First-principles data

a-GaZnO (Ga:Zn = 5:1), O atom (neighbours Ga at 1.81 Å (which has 4 O), Ga at 1.83 Å (4 O), Zn at 2.27 Å (5 O)), defect-free, quenched sample 7, 1 eV broadening, energy scale calibrated to ZnO's measured peak by r2SCAN with half a core hole (remark: such values missed their lab check; a learned potential made the glass) -> E_onset (O K-edge, σ = 0.25 Mb) 532.27 eV, center of mass of the O K-edge XAS spectrum between 528 and 548 eV 538.75 eV, O K-edge XANES peak energy (peak 1 of 2) 536.5 eV, absorption peak position E_peak at the O K edge (peak 2 of 2) 538.0 eV
amorphous In-Ga oxide (In:Ga = 1:5), O atom (of a hydroxyl; neighbours Ga at 1.87 Å (which has 4 O), Ga at 2.06 Å (5 O); H at 0.972 Å; 0.97 Å from the defect) at interstitial H (charge +1; as a hydroxyl; nearest metals Ga at 2.4 Å, Ga at 2.5 Å, Ga at 2.6 Å, Ga at 2.8 Å and Ga at 3.1 Å), 1 eV broadening, energy scale calibrated to ZnO's measured peak by LAK with a full core hole on r2SCAN geometries (remark: such values missed their lab check; a learned potential made the glass; includes a lasting rearrangement of the glass) -> E_onset (O K-edge, σ = 0.25 Mb) 534.18 eV, center of mass of the O K-edge XAS spectrum between 528 and 548 eV 539.58 eV, O K-edge XANES peak energy (peak 1 of 2) 537.0 eV, absorption peak position E_peak at the O K edge (peak 2 of 2) 547.1 eV
a-InGaZnO (In:Ga:Zn = 2:3:1), O atom (neighbours Ga at 1.92 Å (which has 4 O), Ga at 2.15 Å (5 O), In at 2.17 Å (5 O), In at 2.26 Å (6 O)), defect-free, quenched sample 7, 1 eV broadening, energy scale calibrated to ZnO's measured peak by r2SCAN with a full core hole (remark: such values missed their lab check; a learned potential made the glass) -> E_onset (O K-edge, σ = 0.25 Mb) 532.09 eV, center of mass of the O K-edge XAS spectrum between 528 and 548 eV 538.60 eV, O K-edge XANES peak energy (peak 1 of 4) 533.5 eV, absorption peak position E_peak at the O K edge (peak 2 of 4) 537.9 eV, position of the 3rd of 4 oxygen K-edge X-ray absorption peaks 541.8 eV, energy position of peak 4 of 4 in the O K-edge X-ray absorption near-edge structure 546.4 eV
a-InZnO (In:Zn = 5:1), O atom (of a hydroxyl; neighbours In at 2.18 Å (which has 6 O), In at 2.19 Å (5 O), In at 2.32 Å (6 O); H at 0.983 Å; 0.98 Å from the defect) at interstitial H (charge +1; as a hydroxyl; nearest metals Zn at 2.3 Å, In at 2.4 Å, In at 2.4 Å, In at 2.6 Å and In at 3.7 Å), 1 eV broadening, energy scale calibrated to ZnO's measured peak by r2SCAN with half a core hole (remark: such values missed their lab check; a learned potential made the glass) -> E_onset (O K-edge, σ = 0.25 Mb) 533.11 eV, center of mass of the O K-edge XAS spectrum between 528 and 548 eV 540.05 eV, O K-edge XANES peak energy (peak 1 of 2) 535.4 eV, absorption peak position E_peak at the O K edge (peak 2 of 2) 541.1 eV
amorphous Ga-Zn oxide (Ga:Zn = 2:1), mean spectrum of 8 random O atoms, defect-free, quenched sample 4, 1 eV broadening, energy scale calibrated to ZnO's measured peak by r2SCAN with half a core hole (remark: such values missed their lab check; a learned potential made the glass) -> E_onset (O K-edge, σ = 0.25 Mb) 532.62 eV, center of mass of the O K-edge XAS spectrum between 528 and 548 eV 539.16 eV, O K-edge XANES peak energy (peak 1 of 2) 535.4 eV, absorption peak position E_peak at the O K edge (peak 2 of 2) 539.0 eV
a-InGaO (In:Ga = 3:1), O atom (neighbours Ga at 1.85 Å (which has 4 O), In at 2.14 Å (5 O), In at 2.18 Å (5 O); 2.61 Å from the defect) at an O vacancy (charge 0; the missing O was bonded to 3 In and 1 Ga; nearest metals In at 1.5 Å, In at 2.4 Å, Ga at 2.5 Å, In at 2.6 Å and In at 2.8 Å), 1 eV broadening, energy scale calibrated to ZnO's measured peak by LAK with a full core hole on r2SCAN geometries (remark: such values missed their lab check; a learned potential made the glass; it may ionize in a larger cell; includes a lasting rearrangement of the glass) -> E_onset (O K-edge, σ = 0.25 Mb) 531.50 eV, center of mass of the O K-edge XAS spectrum between 528 and 548 eV 538.30 eV, O K-edge XANES peak energy (peak 1 of 3) 533.0 eV, absorption peak position E_peak at the O K edge (peak 2 of 3) 536.4 eV, position of the 3rd of 3 oxygen K-edge X-ray absorption peaks 547.2 eV
a-InGaZnO (In:Ga:Zn = 10:1:1), O atom (of a hydroxyl; neighbours In at 2.16 Å (which has 5 O), In at 2.29 Å (6 O), In at 2.46 Å (6 O); H at 0.972 Å; 0.97 Å from the defect) at interstitial H (charge +1; as a hydroxyl; nearest metals In at 2.7 Å, In at 2.7 Å, In at 2.7 Å, In at 3.2 Å and In at 3.2 Å), 1 eV broadening, energy scale calibrated to ZnO's measured peak by r2SCAN with a full core hole (remark: such values missed their lab check; a learned potential made the glass; the structure isn't a minimum in HSE06) -> E_onset (O K-edge, σ = 0.25 Mb) 533.56 eV, center of mass of the O K-edge XAS spectrum between 528 and 548 eV 539.10 eV, O K-edge XANES peak energy (peak 1 of 2) 535.6 eV, absorption peak position E_peak at the O K edge (peak 2 of 2) 539.6 eV
amorphous Ga-Zn oxide (Ga:Zn = 1:1), O atom (neighbours Ga at 1.82 Å (which has 4 O), Zn at 1.89 Å (3 O), Ga at 1.89 Å (4 O); 2.89 Å from the defect) at an O vacancy (charge +2; the missing O was bonded to 2 Ga and 2 Zn; nearest metals Ga at 1.9 Å, Zn at 2.2 Å, Zn at 2.3 Å, Ga at 3.3 Å and Zn at 3.6 Å), 1 eV broadening, energy scale calibrated to ZnO's measured peak by LAK with a full core hole on r2SCAN geometries (remark: such values missed their lab check; a learned potential made the glass; includes a lasting rearrangement of the glass) -> E_onset (O K-edge, σ = 0.25 Mb) 532.29 eV, center of mass of the O K-edge XAS spectrum between 528 and 548 eV 538.76 eV, O K-edge XANES peak energy (peak 1 of 3) 533.3 eV, absorption peak position E_peak at the O K edge (peak 2 of 3) 535.2 eV, position of the 3rd of 3 oxygen K-edge X-ray absorption peaks 536.9 eV
amorphous InGaZnO4 (cooled at 270 K/ps), O atom (neighbours Ga at 1.87 Å (which has 4 O), Zn at 2.06 Å (4 O), Ga at 2.18 Å (5 O), In at 2.23 Å (5 O)), defect-free, quenched sample 5, 1 eV broadening, energy scale calibrated to ZnO's measured peak by LAK with a full core hole on r2SCAN geometries (remark: such values missed their lab check; a learned potential made the glass) -> E_onset (O K-edge, σ = 0.25 Mb) 532.21 eV, center of mass of the O K-edge XAS spectrum between 528 and 548 eV 538.25 eV, O K-edge XANES peak energy (peak 1 of 2) 534.2 eV, absorption peak position E_peak at the O K edge (peak 2 of 2) 538.3 eV
amorphous In-Zn oxide (In:Zn = 1:5), O atom (neighbours Zn at 2.02 Å (which has 4 O), Zn at 2.06 Å (4 O), Zn at 2.07 Å (4 O), Zn at 2.11 Å (4 O), Zn at 2.16 Å (5 O)), defect-free, quenched sample 5, 1 eV broadening, energy scale calibrated to ZnO's measured peak by r2SCAN with a full core hole (remark: such values missed their lab check; a learned potential made the glass) -> E_onset (O K-edge, σ = 0.25 Mb) 532.34 eV, center of mass of the O K-edge XAS spectrum between 528 and 548 eV 538.29 eV, O K-edge XANES peak energy (peak 1 of 2) 534.8 eV, absorption peak position E_peak at the O K edge (peak 2 of 2) 544.8 eV
a-InZnO (In:Zn = 2:1), O atom (neighbours Zn at 1.86 Å (which has 4 O), In at 2.09 Å (5 O), In at 2.09 Å (6 O)), defect-free, quenched sample 6, 1 eV broadening, energy scale calibrated to ZnO's measured peak by r2SCAN with half a core hole (remark: such values missed their lab check; a learned potential made the glass) -> E_onset (O K-edge, σ = 0.25 Mb) 531.08 eV, center of mass of the O K-edge XAS spectrum between 528 and 548 eV 538.63 eV, O K-edge XANES peak energy (peak 1 of 3) 534.3 eV, absorption peak position E_peak at the O K edge (peak 2 of 3) 539.8 eV, position of the 3rd of 3 oxygen K-edge X-ray absorption peaks 544.0 eV
a-InGaZnO (In:Ga:Zn = 2:1:1), O atom (neighbours Ga at 1.82 Å (which has 4 O), Zn at 1.92 Å (4 O), In at 2.06 Å (5 O)), defect-free, quenched sample 7, 1 eV broadening, energy scale calibrated to ZnO's measured peak by r2SCAN with a full core hole (remark: such values missed their lab check; a learned potential made the glass) -> E_onset (O K-edge, σ = 0.25 Mb) 532.26 eV, center of mass of the O K-edge XAS spectrum between 528 and 548 eV 538.64 eV, O K-edge XANES peak energy (peak 1 of 4) 534.5 eV, absorption peak position E_peak at the O K edge (peak 2 of 4) 536.5 eV, position of the 3rd of 4 oxygen K-edge X-ray absorption peaks 539.5 eV, energy position of peak 4 of 4 in the O K-edge X-ray absorption near-edge structure 544.2 eV
a-InGaO (In:Ga = 1:1), O atom (neighbours Ga at 1.83 Å (which has 4 O), Ga at 1.86 Å (5 O), In at 2.16 Å (6 O)), defect-free, quenched sample 6, 1 eV broadening, energy scale calibrated to ZnO's measured peak by LAK with a full core hole on r2SCAN geometries (remark: such values missed their lab check; a learned potential made the glass) -> E_onset (O K-edge, σ = 0.25 Mb) 532.78 eV, center of mass of the O K-edge XAS spectrum between 528 and 548 eV 538.56 eV, O K-edge XANES peak energy (peak 1 of 2) 534.7 eV, absorption peak position E_peak at the O K edge (peak 2 of 2) 536.6 eV